When VPtSe₄ in C2/m, no. 12 ((100)-plane biaxial strain: +2.4%) is calculated with vdW-DF-cx, the N(E) within ~0.2 eV of EF is 0.451 states/eV per atom, the spin polarization near the Fermi level is 66.61 % and the highest spin moment of any atom is 1.487 μ_B.

When ordered Ga₀.₅Al₀.₅Sb in C2/m, no. 12 is calculated with DFT (r2SCAN), the N(E) within ~0.2 eV of EF is 0.323 states/eV per atom and the average Fermi velocity is 10.56 10⁵ m/s.